InAl3N3P [Cm] was studied in GGA-PBEsol, where its elastic Debye temperature equals 434.4 K.